DFT results

Crystal, Space group, System, Theory, Remark, Result
AlGe4La2Ni3, No. 21, "Si replacing Ge (SiGe) (site 1 of 3), site fraction 1/12", GGA-PBEsol, -, density of states within about 0.4 eV of the Fermi level 0.422 states/eV per atom
TaVSi, P-62m, "neutral V-on-Si antisite (6-fold site), 27-atom cell", GGA-PBEsol, -, density of states within about 0.4 eV of the Fermi level 0.823 states/eV per atom; net spin moment of the cell 0.001 μB; largest spin moment on one atom 0.000 μB
Cs2Hg2KRbTe2, No. 93, -, MACE-MPA-0 (machine-learned potential), -, highest zone-centre vibration of the computed cell 97.42 cm⁻¹; energy of mixing from CsRbHgTe and CsKHgTe in the P4222 structure 5.046 meV/atom
HfTiSe4, P2/m, -, DFT-LDA, doubtful: it includes the strain energy of another functional's geometry, energy of mixing from HfSe2 and TiSe2 in the P-3m1 structure 18.98 meV/atom